[PET-OMat-S (machine-learned potential)] Li2Mg2SbBi (space group P4mm): volume = 25.1 Å^3/atom